Task: estimate the rev-vdW-DF2 result for the reaction Ru(acac)3* → Ru(CH3C(O)CHC(CH2)O)(acac)2* + H* on Ru(0001) precovered with 5.0 O per nm² (1.59 nm² cell, acac: acetylacetonate) (remark: this method missed its lab check on clean surfaces' barriers).
Answer: activation barrier from the adsorbed reactant 0.13 eV and energy of the transition state less that on the clean surface, both relative to the gas 0.57 eV

Task: estimate the rev-vdW-DF2 result for the reaction cyclo[C(CHCH3)CHCHCHCHCH]* → cyclo[C(CHCH2)CHCHCHCHCH]* + H* on Mo(110) (remark: this method missed its lab check).
Answer: activation barrier from the adsorbed reactant 0.33 eV

Task: estimate the RPBE//rev-vdW-DF2 result for the H-transfer step from adsorbed CH2CHCH to the Cu(111) surface, CH2CHCH* → CHCHCH* + H*.
Answer: activation barrier from the adsorbed reactant 1.13 eV

Q: What does optB88-vdW//rev-vdW-DF2 give for the reaction Me-amd* → CH3NC(CH3)NCH2* + H* on Ru/Si-terminated CsCl-type RuSi(110) (Me-amd: N,N'-dimethylacetamidinate) (remark: the same calculation in rev-vdW-DF2 missed its lab check)?
A: The activation barrier from the adsorbed reactant is 1.13 eV.